DFT results

r2SCAN meta-GGA gives rhombohedral OsFe2NaO6 (space group R3) a formation energy of -1.51 eV per atom.
r2SCAN meta-GGA gives rhombohedral AlRh3NiSi3 (space group R3) a magnetization M of 0.00 Bohr magnetons per atom.
HSE06 hybrid DFT predicts that alpha-Li2O has a theoretical smallest direct gap of 7.16 eV.
r2SCAN meta-GGA gives CuRhTeSe3 (space group P-1) a crystal density of 7.27 g/cm^3, a signed distance to the hull of all other phases (positive above) of 44 meV/atom, a cohesive energy of 3.49 eV per atom and an electronic density of states at the Fermi level N(EF) of 0.30 per eV per atom.